Calculated properties

## H interstitial in 1:1:1 (In:Ga:Mg) amorphous In-Ga-Mg oxide
r2SCAN + transition-state theory results
remark: a learned potential made the glass; the activation energy is too high, to judge by measurements on In-Ga-Zn oxides
inter-sample standard deviation of the diffusivity activation energy, charge state +1, between 100 and 400 °C: 0.32 eV

## H interstitial in 5:1:6 (In:Ga:Zn) amorphous In-Ga-Zn oxide
HSE06 + transition-state theory with r2SCAN prefactors results
remark: a learned potential made the glass; the activation energy is too high, to judge by measurements
inter-sample standard deviation of the diffusivity activation energy, charge state +1, between 100 and 400 °C: 0.14 eV

## H interstitial in 1:2:1 (In:Ga:Zn) amorphous In-Ga-Zn oxide
r2SCAN + transition-state theory results
remark: a learned potential made the glass; the activation energy is too high, to judge by measurements
inter-sample standard deviation of the diffusivity activation energy, charge state +1, between 100 and 400 °C: 0.20 eV